Relaxed structures from a DFT study of these cases:
- the reaction Al(OCH3)2* + F* + CH3OH(g) → Al(OCH3)3* + HF(g) at a top Al atom (originally bonded to 3 N and 3 F) on AlN(0001), with three F for every four top Al atoms
- the reaction Al(OCH3)2* + F* + Si(CH3)3(OCH3)(g) → Al(OCH3)3* + SiF(CH3)3(g) at a top Al atom (originally bonded to 3 N and 3 F) on AlN(0001), with three F for every four top Al atoms
- a top Al atom (originally bonded to 3 N and 3 F) carrying 2 OCH3 (the surface has 2 F fewer) on AlN(0001), with three F for every four top Al atoms
- a top Al atom (originally bonded to 3 N and 3 F) carrying 3 OCH3 (the surface has 3 F fewer) on AlN(0001), with three F for every four top Al atoms

They can include metastable forms and reference structures, such as a clean host or a free molecule. Learned potentials proposed many of the starting structures, and made any amorphous part.

A slab (Al64C3F9H21N64O3), relaxed in r2SCAN+rVV10 with the first 76 atoms held:
164
Lattice="12.415 0 0 -6.2075 10.7517 0 0 0 30" pbc="T T F"
H 1.543 0.901 6
H 4.665 0.901 6
H 7.751 0.901 6
H 10.872 0.901 6
H 0 3.574 6
H 6.208 3.574 6
H -1.561 6.277 6
H 1.561 6.277 6
H 4.647 6.277 6
H 7.768 6.277 6
H -3.103 8.949 6
H 3.104 8.949 6
N 1.554 0.895 7.023
N 4.654 0.895 7.023
N 7.761 0.895 7.023
N 10.862 0.895 7.023
N 0 3.586 7.022
N 3.104 3.584 7.022
N 6.208 3.586 7.022
N 9.311 3.584 7.022
N -1.55 6.271 7.023
N 1.55 6.271 7.023
N 4.658 6.271 7.023
N 7.758 6.271 7.023
N -3.104 8.962 7.022
N 0 8.96 7.022
N 3.104 8.962 7.022
N 6.208 8.96 7.022
Al 0 1.792 7.617
Al 6.208 1.792 7.617
Al 3.104 1.865 7.586
Al 9.311 1.865 7.586
Al -1.615 4.443 7.586
Al 1.616 4.443 7.586
Al 4.592 4.443 7.586
Al 7.823 4.443 7.586
Al -3.104 7.168 7.617
Al 0 7.241 7.586
Al 3.104 7.168 7.617
Al 6.208 7.241 7.586
Al -4.719 9.819 7.586
Al -1.488 9.819 7.586
Al 1.488 9.819 7.586
Al 4.719 9.819 7.586
N 0 1.792 9.481
N 3.104 1.792 9.481
N 6.207 1.792 9.481
N 9.311 1.792 9.481
N -1.552 4.48 9.481
N 1.552 4.48 9.481
N 4.656 4.48 9.481
N 7.759 4.48 9.481
N -3.104 7.168 9.481
N 0 7.168 9.481
N 3.104 7.168 9.481
N 6.207 7.168 9.481
N -4.656 9.856 9.481
N -1.552 9.856 9.481
N 1.552 9.856 9.481
N 4.656 9.856 9.481
Al 1.552 0.896 10.069
Al 4.656 0.896 10.069
Al 7.759 0.896 10.069
Al 10.863 0.896 10.069
Al 0 3.584 10.069
Al 3.104 3.584 10.069
Al 6.207 3.584 10.069
Al 9.311 3.584 10.069
Al -1.552 6.272 10.069
Al 1.552 6.272 10.069
Al 4.656 6.272 10.069
Al 7.759 6.272 10.069
Al -3.104 8.96 10.069
Al 0 8.96 10.069
Al 3.104 8.96 10.069
Al 6.208 8.96 10.069
N 10.865 0.884 11.948
N -0.023 3.555 11.934
N 3.092 3.573 11.929
N 6.216 3.602 11.945
N 9.316 3.587 11.948
N 1.564 6.282 11.941
N 4.654 6.273 11.903
N 7.794 6.273 11.923
N 3.093 8.955 11.946
N 6.196 8.953 11.948
N 1.55 0.884 11.98
N 4.652 0.923 11.982
N 7.741 0.907 11.99
N -1.517 6.267 11.959
N -3.105 8.972 11.986
N -0.011 8.957 11.976
Al 9.335 1.804 12.542
Al 1.528 4.473 12.489
Al 4.638 4.5 12.523
Al -3.072 7.149 12.543
Al 6.209 7.134 12.52
Al -0.007 1.777 12.595
Al 3.082 1.813 12.62
Al 6.184 1.845 12.59
Al -1.548 4.473 12.587
Al 7.775 4.497 12.568
Al 0.033 7.16 12.624
Al 3.137 7.157 12.58
Al -4.698 9.842 12.596
Al 1.55 9.834 12.57
Al 4.641 9.841 12.579
Al -1.542 9.885 12.59
N 1.478 4.461 14.318
N 4.607 4.495 14.349
N 6.236 7.065 14.333
N 9.325 1.794 14.431
N 7.8 4.524 14.444
N 3.179 7.146 14.428
N -3.017 7.161 14.413
N -0.024 1.755 14.476
N 3.058 1.862 14.54
N 6.215 1.897 14.531
N -1.557 4.458 14.474
N 0.099 7.148 14.55
N -4.729 9.781 14.541
N 4.625 9.827 14.455
N -1.573 9.913 14.506
N 1.539 9.875 14.469
Al 7.762 0.925 14.771
Al -3.112 8.937 14.831
Al -0.002 3.56 15.039
Al 3.051 3.747 14.987
Al 6.177 3.787 15.044
Al 1.711 6.182 15.014
Al 7.787 6.328 15.041
Al 1.515 0.88 15.141
Al 10.849 0.852 15.08
Al 9.299 3.585 15.079
Al -1.494 6.247 15.11
Al 6.069 8.764 15.055
Al 3.107 8.885 15.122
Al 4.633 0.986 15.153
Al 0.013 8.962 15.161
Al 4.74 6.24 15.299
O 2.884 5.264 16.307
O 5.818 4.921 16.446
O 5.132 7.883 16.401
F 7.852 7.014 16.593
F 10.697 0.713 16.734
F 9.006 3.434 16.717
F 0.287 3.638 16.683
F 2.537 8.66 16.691
F 1.576 0.709 16.792
F 4.729 1.256 16.795
F -1.571 6.256 16.764
F -0.23 9.103 16.794
H 7.399 4.775 17.808
C 6.319 4.902 17.803
C 2.697 5.241 17.752
C 5.083 8.256 17.797
H 4.819 9.31 17.883
H 1.836 4.62 17.994
H 2.525 6.262 18.091
H 3.598 4.841 18.214
H 6.062 8.076 18.242
H 5.851 4.072 18.337
H 6.07 5.842 18.287
H 4.321 7.668 18.303

A slab (Al64C3F9H21N64O3), relaxed in r2SCAN+rVV10 with the first 76 atoms held:
164
Lattice="12.415 0 0 -6.2075 10.7517 0 0 0 30" pbc="T T F"
H 1.543 0.901 6
H 4.665 0.901 6
H 7.751 0.901 6
H 10.872 0.901 6
H 0 3.574 6
H 6.208 3.574 6
H -1.561 6.277 6
H 1.561 6.277 6
H 4.647 6.277 6
H 7.768 6.277 6
H -3.103 8.949 6
H 3.104 8.949 6
N 1.554 0.895 7.023
N 4.654 0.895 7.023
N 7.761 0.895 7.023
N 10.862 0.895 7.023
N 0 3.586 7.022
N 3.104 3.584 7.022
N 6.208 3.586 7.022
N 9.311 3.584 7.022
N -1.55 6.271 7.023
N 1.55 6.271 7.023
N 4.658 6.271 7.023
N 7.758 6.271 7.023
N -3.104 8.962 7.022
N 0 8.96 7.022
N 3.104 8.962 7.022
N 6.208 8.96 7.022
Al 0 1.792 7.617
Al 6.208 1.792 7.617
Al 3.104 1.865 7.586
Al 9.311 1.865 7.586
Al -1.615 4.443 7.586
Al 1.616 4.443 7.586
Al 4.592 4.443 7.586
Al 7.823 4.443 7.586
Al -3.104 7.168 7.617
Al 0 7.241 7.586
Al 3.104 7.168 7.617
Al 6.208 7.241 7.586
Al -4.719 9.819 7.586
Al -1.488 9.819 7.586
Al 1.488 9.819 7.586
Al 4.719 9.819 7.586
N 0 1.792 9.481
N 3.104 1.792 9.481
N 6.207 1.792 9.481
N 9.311 1.792 9.481
N -1.552 4.48 9.481
N 1.552 4.48 9.481
N 4.656 4.48 9.481
N 7.759 4.48 9.481
N -3.104 7.168 9.481
N 0 7.168 9.481
N 3.104 7.168 9.481
N 6.207 7.168 9.481
N -4.656 9.856 9.481
N -1.552 9.856 9.481
N 1.552 9.856 9.481
N 4.656 9.856 9.481
Al 1.552 0.896 10.069
Al 4.656 0.896 10.069
Al 7.759 0.896 10.069
Al 10.863 0.896 10.069
Al 0 3.584 10.069
Al 3.104 3.584 10.069
Al 6.207 3.584 10.069
Al 9.311 3.584 10.069
Al -1.552 6.272 10.069
Al 1.552 6.272 10.069
Al 4.656 6.272 10.069
Al 7.759 6.272 10.069
Al -3.104 8.96 10.069
Al 0 8.96 10.069
Al 3.104 8.96 10.069
Al 6.208 8.96 10.069
N 10.881 0.891 11.943
N 3.087 3.587 11.945
N 6.231 3.578 11.931
N 9.332 3.579 11.935
N 1.525 6.28 11.943
N 4.635 6.26 11.895
N 7.757 6.281 11.92
N 6.213 8.95 11.928
N 1.556 0.904 11.97
N 4.659 0.921 11.988
N 7.757 0.882 12.008
N -0.005 3.578 11.957
N -1.568 6.274 11.959
N 3.115 8.944 11.955
N -3.1 8.966 11.992
N 0.001 8.975 11.981
Al 9.348 1.799 12.537
Al 4.66 4.485 12.501
Al 7.787 4.498 12.52
Al 6.172 7.143 12.525
Al 0.003 1.796 12.599
Al 3.092 1.822 12.621
Al 6.204 1.826 12.595
Al -1.546 4.481 12.589
Al 1.537 4.494 12.574
Al -3.128 7.146 12.578
Al 3.106 7.128 12.554
Al -0.021 7.173 12.595
Al 1.581 9.809 12.598
Al 4.682 9.843 12.556
Al -4.691 9.862 12.574
Al -1.544 9.883 12.602
N 4.698 4.455 14.32
N 6.089 7.085 14.338
N 9.353 1.788 14.422
N 7.842 4.532 14.359
N 3.097 7.083 14.392
N 4.727 9.837 14.416
N -0.01 1.792 14.486
N 3.085 1.872 14.534
N 6.263 1.866 14.544
N -1.554 4.477 14.479
N 1.518 4.517 14.454
N -3.174 7.154 14.476
N -0.059 7.196 14.476
N -4.713 9.847 14.472
N -1.575 9.908 14.533
N 1.646 9.806 14.56
Al 7.814 0.891 14.801
Al -3.158 8.954 14.839
Al 9.305 3.59 15.039
Al 3.134 3.742 15.034
Al 6.271 3.783 14.982
Al 3.3 8.804 15.034
Al 10.879 0.849 15.061
Al 1.534 0.902 15.11
Al 0.002 3.591 15.089
Al -1.599 6.27 15.095
Al 1.533 6.317 15.074
Al 7.588 6.308 15.111
Al 6.177 8.763 15.129
Al 4.647 0.99 15.163
Al 4.609 6.17 15.234
Al 0.005 8.957 15.167
O 6.353 5.262 16.305
F 7.369 7.906 16.344
O 4.547 8.065 16.338
O 3.536 4.866 16.438
F 10.595 0.611 16.699
F 8.907 3.433 16.665
F -1.811 6.332 16.747
F 1.588 6.871 16.667
F 1.562 0.692 16.764
F 4.726 1.304 16.801
F 0.121 3.615 16.75
F -0.034 9.265 16.799
C 6.529 5.145 17.744
H 1.954 4.702 17.8
C 3.038 4.794 17.795
C 4.448 8.306 17.77
H 7.392 4.513 17.946
H 4.547 9.376 17.958
H 3.478 7.952 18.119
H 5.631 4.71 18.177
H 6.702 6.138 18.156
H 3.479 3.921 18.281
H 3.317 5.698 18.331
H 5.249 7.771 18.275

A slab (Al64C3F9H21N64O3), relaxed in r2SCAN+rVV10 with the first 76 atoms held:
164
Lattice="12.415 0 0 -6.2075 10.7517 0 0 0 30" pbc="T T F"
H 1.543 0.901 6
H 4.665 0.901 6
H 7.751 0.901 6
H 10.872 0.901 6
H 0 3.574 6
H 6.208 3.574 6
H -1.561 6.277 6
H 1.561 6.277 6
H 4.647 6.277 6
H 7.768 6.277 6
H -3.103 8.949 6
H 3.104 8.949 6
N 1.554 0.895 7.023
N 4.654 0.895 7.023
N 7.761 0.895 7.023
N 10.862 0.895 7.023
N 0 3.586 7.022
N 3.104 3.584 7.022
N 6.208 3.586 7.022
N 9.311 3.584 7.022
N -1.55 6.271 7.023
N 1.55 6.271 7.023
N 4.658 6.271 7.023
N 7.758 6.271 7.023
N -3.104 8.962 7.022
N 0 8.96 7.022
N 3.104 8.962 7.022
N 6.208 8.96 7.022
Al 0 1.792 7.617
Al 6.208 1.792 7.617
Al 3.104 1.865 7.586
Al 9.311 1.865 7.586
Al -1.615 4.443 7.586
Al 1.616 4.443 7.586
Al 4.592 4.443 7.586
Al 7.823 4.443 7.586
Al -3.104 7.168 7.617
Al 0 7.241 7.586
Al 3.104 7.168 7.617
Al 6.208 7.241 7.586
Al -4.719 9.819 7.586
Al -1.488 9.819 7.586
Al 1.488 9.819 7.586
Al 4.719 9.819 7.586
N 0 1.792 9.481
N 3.104 1.792 9.481
N 6.207 1.792 9.481
N 9.311 1.792 9.481
N -1.552 4.48 9.481
N 1.552 4.48 9.481
N 4.656 4.48 9.481
N 7.759 4.48 9.481
N -3.104 7.168 9.481
N 0 7.168 9.481
N 3.104 7.168 9.481
N 6.207 7.168 9.481
N -4.656 9.856 9.481
N -1.552 9.856 9.481
N 1.552 9.856 9.481
N 4.656 9.856 9.481
Al 1.552 0.896 10.069
Al 4.656 0.896 10.069
Al 7.759 0.896 10.069
Al 10.863 0.896 10.069
Al 0 3.584 10.069
Al 3.104 3.584 10.069
Al 6.207 3.584 10.069
Al 9.311 3.584 10.069
Al -1.552 6.272 10.069
Al 1.552 6.272 10.069
Al 4.656 6.272 10.069
Al 7.759 6.272 10.069
Al -3.104 8.96 10.069
Al 0 8.96 10.069
Al 3.104 8.96 10.069
Al 6.208 8.96 10.069
N 10.875 0.899 11.947
N -0.023 3.573 11.944
N 3.113 3.575 11.93
N 6.194 3.579 11.934
N 9.306 3.587 11.946
N 1.538 6.256 11.934
N 4.645 6.297 11.89
N 7.747 6.268 11.947
N 3.12 8.97 11.941
N 6.222 8.978 11.93
N 1.564 0.923 11.959
N 4.661 0.892 11.984
N 7.747 0.892 12.003
N -1.565 6.273 11.98
N -3.088 8.946 11.99
N 0.02 8.94 11.985
Al 9.336 1.805 12.54
Al 1.553 4.446 12.528
Al 4.646 4.526 12.522
Al 3.102 7.158 12.509
Al 6.174 7.179 12.532
Al -4.657 9.884 12.539
Al 0.002 1.795 12.596
Al 3.115 1.818 12.631
Al 6.182 1.828 12.606
Al -1.561 4.473 12.594
Al 7.737 4.468 12.559
Al -3.133 7.132 12.596
Al 0.008 7.135 12.617
Al 1.58 9.822 12.586
Al -1.518 9.852 12.598
Al 4.682 9.86 12.567
N 4.642 4.636 14.328
N 3.061 7.168 14.327
N 9.332 1.795 14.428
N 1.553 4.388 14.37
N 7.717 4.45 14.417
N 6.125 7.209 14.363
N -4.626 9.905 14.414
N 4.727 9.863 14.445
N -0.011 1.785 14.484
N 3.142 1.849 14.541
N 6.219 1.845 14.534
N -1.586 4.46 14.485
N -3.203 7.126 14.54
N 0.037 7.082 14.535
N -1.507 9.805 14.52
N 1.637 9.837 14.532
Al 7.779 0.912 14.776
Al -3.124 8.951 14.825
Al 1.676 6.136 14.968
Al 7.533 6.213 15.025
Al 3.255 8.862 15.041
Al 1.571 0.938 15.095
Al 10.866 0.879 15.079
Al 0.005 3.581 15.054
Al 9.254 3.583 15.058
Al 3.225 3.723 15.124
Al -1.579 6.233 15.137
Al 6.274 8.926 15.055
Al 4.674 0.92 15.193
Al 6.057 3.754 15.155
Al 4.585 6.364 15.22
Al 0.076 8.888 15.158
O 2.938 5.365 16.294
O 6.29 5.494 16.335
F 4.725 3.233 16.371
O 4.107 7.975 16.422
F 6.958 8.509 16.572
F 10.579 0.684 16.717
F 8.946 3.489 16.706
F 0.173 3.758 16.709
F 4.851 0.57 16.811
F 1.564 0.804 16.752
F -1.713 6.359 16.791
F 0.428 8.767 16.789
C 2.716 5.311 17.731
C 6.576 5.417 17.759
C 4.328 8.397 17.786
H 4.913 9.315 17.815
H 1.787 4.777 17.926
H 7.486 4.836 17.91
H 2.651 6.326 18.119
H 6.713 6.427 18.145
H 3.548 4.783 18.195
H 5.744 4.926 18.261
H 4.862 7.615 18.321
H 3.362 8.571 18.264

A slab (Al64C3F9H21N64O3), relaxed in r2SCAN+rVV10 with the first 76 atoms held:
164
Lattice="12.415 0 0 -6.2075 10.7517 0 0 0 30" pbc="T T F"
H 1.543 0.901 6
H 4.665 0.901 6
H 7.751 0.901 6
H 10.872 0.901 6
H 0 3.574 6
H 6.208 3.574 6
H -1.561 6.277 6
H 1.561 6.277 6
H 4.647 6.277 6
H 7.768 6.277 6
H -3.103 8.949 6
H 3.104 8.949 6
N 1.554 0.895 7.023
N 4.654 0.895 7.023
N 7.761 0.895 7.023
N 10.862 0.895 7.023
N 0 3.586 7.022
N 3.104 3.584 7.022
N 6.208 3.586 7.022
N 9.311 3.584 7.022
N -1.55 6.271 7.023
N 1.55 6.271 7.023
N 4.658 6.271 7.023
N 7.758 6.271 7.023
N -3.104 8.962 7.022
N 0 8.96 7.022
N 3.104 8.962 7.022
N 6.208 8.96 7.022
Al 0 1.792 7.617
Al 6.208 1.792 7.617
Al 3.104 1.865 7.586
Al 9.311 1.865 7.586
Al -1.615 4.443 7.586
Al 1.616 4.443 7.586
Al 4.592 4.443 7.586
Al 7.823 4.443 7.586
Al -3.104 7.168 7.617
Al 0 7.241 7.586
Al 3.104 7.168 7.617
Al 6.208 7.241 7.586
Al -4.719 9.819 7.586
Al -1.488 9.819 7.586
Al 1.488 9.819 7.586
Al 4.719 9.819 7.586
N 0 1.792 9.481
N 3.104 1.792 9.481
N 6.207 1.792 9.481
N 9.311 1.792 9.481
N -1.552 4.48 9.481
N 1.552 4.48 9.481
N 4.656 4.48 9.481
N 7.759 4.48 9.481
N -3.104 7.168 9.481
N 0 7.168 9.481
N 3.104 7.168 9.481
N 6.207 7.168 9.481
N -4.656 9.856 9.481
N -1.552 9.856 9.481
N 1.552 9.856 9.481
N 4.656 9.856 9.481
Al 1.552 0.896 10.069
Al 4.656 0.896 10.069
Al 7.759 0.896 10.069
Al 10.863 0.896 10.069
Al 0 3.584 10.069
Al 3.104 3.584 10.069
Al 6.207 3.584 10.069
Al 9.311 3.584 10.069
Al -1.552 6.272 10.069
Al 1.552 6.272 10.069
Al 4.656 6.272 10.069
Al 7.759 6.272 10.069
Al -3.104 8.96 10.069
Al 0 8.96 10.069
Al 3.104 8.96 10.069
Al 6.208 8.96 10.069
N 10.869 0.884 11.944
N -0.019 3.564 11.933
N 3.096 3.578 11.932
N 6.208 3.591 11.939
N 9.325 3.577 11.937
N 1.565 6.287 11.948
N 4.656 6.272 11.912
N 7.796 6.27 11.941
N 3.093 8.956 11.949
N 6.198 8.956 11.943
N 1.55 0.891 11.971
N 4.648 0.913 11.986
N 7.739 0.904 11.985
N -1.52 6.272 11.964
N -3.106 8.974 11.963
N -0.022 8.955 11.985
Al 9.336 1.791 12.532
Al 1.532 4.477 12.495
Al 4.638 4.496 12.532
Al 7.776 4.464 12.514
Al -3.058 7.186 12.548
Al 6.204 7.153 12.504
Al -0.003 1.782 12.589
Al 3.083 1.811 12.616
Al 6.178 1.83 12.589
Al -1.546 4.476 12.583
Al 0.03 7.162 12.636
Al 3.136 7.162 12.585
Al -4.679 9.846 12.607
Al 1.54 9.832 12.565
Al 4.646 9.845 12.576
Al -1.569 9.873 12.635
N 1.49 4.47 14.327
N 6.255 7.09 14.339
N 9.324 1.779 14.414
N 4.62 4.495 14.368
N 7.802 4.475 14.391
N -3.042 7.17 14.428
N 3.19 7.158 14.443
N -0.032 1.779 14.466
N 3.06 1.869 14.529
N 6.217 1.892 14.528
N -1.565 4.456 14.468
N -4.739 9.819 14.5
N 4.626 9.832 14.453
N -1.599 9.902 14.543
N 1.529 9.87 14.462
N 0.086 7.14 14.574
Al 7.759 0.919 14.773
Al 7.812 6.27 14.762
Al 0 3.574 15.042
Al 3.057 3.739 14.99
Al 6.183 3.772 15.035
Al 1.717 6.186 15.031
Al 6.107 8.824 15.049
Al 1.508 0.886 15.118
Al 10.856 0.859 15.073
Al 9.31 3.557 15.056
Al -1.518 6.243 15.122
Al 3.094 8.915 15.096
Al -3.164 8.95 15.133
Al 4.622 0.977 15.161
Al -0.015 8.973 15.165
Al 4.754 6.257 15.297
O 2.937 5.271 16.31
O 5.924 5.035 16.403
O 5.326 7.897 16.444
F 10.686 0.757 16.726
F 8.931 3.379 16.678
F 0.271 3.732 16.683
F -3.531 8.659 16.736
F 2.675 8.71 16.707
F 1.515 0.822 16.774
F 4.727 1.361 16.783
F -1.716 6.174 16.767
F -0.106 9.107 16.811
H 7.615 6.254 16.86
C 6.909 5.505 17.318
H 7.525 4.692 17.689
C 2.81 5.222 17.762
C 5.187 8.354 17.811
H 4.773 9.361 17.832
H 1.979 4.573 18.028
H 6.441 6.056 18.131
H 2.627 6.234 18.125
H 3.743 4.838 18.177
H 4.512 7.691 18.348
H 6.172 8.354 18.281
